First-principles data

Crystal, Symmetry, Case, Theory, Remark, Formation energy [eV per atom], measured
WC-type molybdenum monocarbide, -, -, AM05, doubtful: it includes the strain energy of another functional's geometry, -0.21, "formation enthalpy = -8.4 kJ/mol (simple hexagonal, 298 K)"
CaCu2O3, Pmmn, -, PBE, -, -1.36, -
Y3Sb2P, Immm, -, r²SCAN+rVV10, doubtful: it includes the strain energy of another functional's geometry, -1.51, -
Nb2W2SSe7, Pm, -, r²SCAN+rVV10, doubtful: it includes the strain energy of another functional's geometry, -0.80, -
Al4SbAs3, P-43m, -, r²SCAN, -, -0.51, -
MgCdZnO3, Cm, -, r²SCAN, -, -1.89, -
Cs3Sn2PbI9, P-3m1, -, PBEsol, -, -1.14, -
NaLiTaNbO6, C2, -, MACE-MPA-0+D3(BJ) (machine-learned potential), -, -2.69, -
W3MoS6Se2, Cm, -, PBE+D3(BJ), -, -0.87, -
3R-tungsten disulphide, -, "free-standing 2D crystal, 1 monolayer", PET-MAD-S 1.6+D3(BJ) (machine-learned potential), -, -0.92, -
Ta3Nb2C5, Cm, -, PBEsol, -, -0.23, -
Ge2Bi2Se5, P-3m1, -, r²SCAN, doubtful: it includes the strain energy of another functional's geometry, -0.30, -
HfPtSi2, Pmn21, -, PBEsol, doubtful: it includes the strain energy of another functional's geometry, -0.70, -
Sc3In2GaN6, C2/m, -, r²SCAN, -, -1.05, -
Mg2Zn3O5, Imm2, -, PBEsol+D3, doubtful: it includes the strain energy of another functional's geometry, -1.99, -
BiSbSTe2, R3m, -, PET-OMat-S+D3(BJ) (machine-learned potential), -, -0.20, -
Pb4SO3, Pm, -, r²SCAN, doubtful: it includes the strain energy of another functional's geometry, -0.94, -
CuPd3, Pm-3m, -, PET-OMat-S (machine-learned potential), -, -0.08, -
GaAlAs2, P3m1, -, PBEsol, -, -0.36, -
CsAg3S2, C2/m, -, LDA, doubtful: it includes the strain energy of another functional's geometry, -0.51, -
In5GaAl2P6As2, Cm, -, PBE, -, -0.30, -
2H-silicon carbide, -, -, PBE+D3, doubtful: it includes the strain energy of another functional's geometry, -0.29, SiC (phase not stated): formation enthalpy = -65.3 kJ/mol (298 K)
W2Mo2TeS3Se4, Pm, -, PET-OMAD-S+D3(BJ) (machine-learned potential), -, -0.73, -
stishovite (SiO2), P42/mnm, -, rVV10, doubtful: it includes the strain energy of another functional's geometry, -2.73, "formation enthalpy = -874.4 kJ/mol (stishovite, 298 K)"